compound, symmetry, case, functional, remark, surface energy σ [J/m2]
Co2Ge, Pnma, (100) surface, r2SCAN meta-GGA, -, 1.4
SiI2Br, "C2/m, monoclinic", (011) surface plane, r2SCAN+rVV10, -, 0.1
Zr2IrAl3, "P63/mmc, hexagonal", (20-21) surface plane, r2SCAN meta-GGA, -, 1.8
Cs2WSe4, Pnma, (111) surface, r2SCAN+rVV10, -, 0.2
MnCo3Si4, "R3, rhombohedral", (11-20) surface plane, r2SCAN meta-GGA, -, 2.1
Sm3Co2Ge3, "Cmcm, orthorhombic", "(041) surface plane, treated as non-magnetic", DFT (PBEsol), -, 1.1
NaIrS2, R-3m, (0001) surface, r2SCAN meta-GGA, -, 0.6
Li8TiO6, "P63cm, hexagonal", (10-12) surface plane, r2SCAN meta-GGA, -, 1.0
Li2MgH4, "Cmmm, orthorhombic", (110) surface plane, r2SCAN meta-GGA, may be polar, 1.2
RbLiZn3O4, "Cm, monoclinic", (20-1) surface plane, r2SCAN meta-GGA, may be polar, 0.6
LiNi3AlO5, "Cm, monoclinic", (010) surface plane, r2SCAN meta-GGA, -, 1.0
Cs2LiBiF6, Fm-3m, (111) surface, r2SCAN meta-GGA, perhaps lowered by a distortion, 0.5
TaOs3, "P63/mmc, hexagonal", (10-10) surface plane, r2SCAN meta-GGA, -, 2.9
huntite (CaMg3(CO3)4), -, (11-23) surface plane, r2SCAN+rVV10, -, 0.9
half-Heusler LiMgP, -, (110) surface plane, r2SCAN meta-GGA, -, 0.8
Y3Ag, "Pnma, orthorhombic", (110) surface plane, r2SCAN meta-GGA, -, 1.1
Ho2NiSi, P21/m, "(100) surface, no spin", r2SCAN meta-GGA, -, 0.9
NbMo5, "Cmmm, orthorhombic", (130) surface plane, r2SCAN meta-GGA, -, 3.1
calcium orthovanadate, "C2/m, monoclinic", (20-1) surface plane, r2SCAN meta-GGA, -, 0.7
Sr2GaSbS5, "Pnma, orthorhombic", (210) surface plane, r2SCAN+rVV10, -, 0.4
orthorhombic magnesium silicon nitride, "Pna21, orthorhombic", (120) surface plane, r2SCAN+rVV10, -, 2.5
NiAu7, "Fm-3m, cubic", "(110) surface plane, treated as non-magnetic", r2SCAN meta-GGA, -, 1.1
C13H7NF4, "P-1, triclinic", (100) surface plane, r2SCAN+rVV10, -, 0.1
LaIrO5, "P-1, triclinic", (110) surface plane, r2SCAN meta-GGA, -, 0.2